Simulation summary

monoclinic Tl2Ag2ThTe4 (C2/m) | HSE06 | computed energy band gap 1.4 eV
rhombohedral Ti4SnTe8 (R-3m) | HSE06 | computed energy band gap 0.0 eV
orthorhombic Zn(AsF6)F (Imma) | HSE06 | computed energy band gap 6.3 eV
monoclinic HgCd2O2Cl2 (C2/m) | HSE06 | computed energy band gap 2.8 eV
RbGaCl3 (P21/c) | HSE06 | computed energy band gap 5.3 eV
ZrP2Se7 (Fddd) | r2SCAN+rVV10 | computed energy band gap 1.2 eV
C5H6Br2S5 (P-1) | HSE06 | computed energy band gap 2.3 eV
Cs2RbTaPo4 (I-42m) | HSE06 | computed energy band gap 1.8 eV
Cs9AlO4 (I4/mcm) | HSE06 | computed energy band gap 0.0 eV
monoclinic Cs2UW3O12 (P2/m) | HSE06 | computed energy band gap 0.0 eV
monoclinic Sc4OsCl4 (C2/c) | HSE06 | computed energy band gap 1.4 eV
defect spinel Zn2Ti3O8 | GW (G0W0 from r2SCAN) | computed energy band gap 4.7 eV
monoclinic Li2UTe3 (C2/m) | HSE06 | computed energy band gap 1.6 eV
trigonal Ba3BiSb2O9 (P-3m1) | r²SCAN | computed energy band gap 0.0 eV
tetragonal CaIr2P (I41/amd) | r²SCAN | computed energy band gap 0.0 eV
tetragonal Tl2ZrCl5F (I4mm) | r2SCAN+rVV10 | computed energy band gap 3.6 eV